According to r2SCAN meta-GGA, 1:2:4 amorphous Ga-Sn-Zn oxide (Ga:Sn:Zn atomic ratio) (remark: a learned potential made the glass; not checked against measurements; sensitive to soft modes) has an ionic part of the static dielectric constant of 9.5.